Calculated properties

- amorphous InGaZnO4 generated with a cooling rate of 270 K/ps, In atom (bonded to 5 O at 2.08 to 2.21 Å), undefected host, quenched structure no. 1: r2SCAN with semicore states (remark: such values missed their lab check, which had only other elements; a learned potential made the glass) ¹¹⁵In nuclear quadrupole coupling constant (C_Q) 207 MHz